## AlGaN$_{2}$ (P3m1)
TASK results
theoretical band gap: 4.16 eV